Simulation summary

formula  case  theory  remark  result
Al(N(CH3)3) adsorbed on Rh(111) precovered with 9.9 AlCl per nm²  1.01 nm² cell  rev-vdW-DF2  the surface itself rearranges; the layer rearranges into a higher form than its reference, and a lower one may exist; an adsorbed state may be short-lived  shortest Al-Rh distance (adsorbate Al, surface Rh) 2.46 Å; intra-adsorbate C–N bond length 1.49 Å
AlI adsorbate on the RhAl(110) slab with mixed Al–Rh termination and a pre-existing F adlayer of 13.8 atoms/nm²  slab area 1.01 × 10⁻¹⁴ cm² per cell  rev-vdW-DF2  the surface itself rearranges; the layer rearranges into a lower form than its reference; an adsorbed state may be short-lived; may include a further rebuilding of the surface; the layer is metastable  shortest Al-Rh distance (adsorbate Al, surface Rh) 2.52 Å; nearest-neighbor distance from adsorbate Al to surface Al 2.75 Å; shortest I-Rh distance (adsorbate I, surface Rh) 2.87 Å; intra-adsorbate Al–I bond length 2.59 Å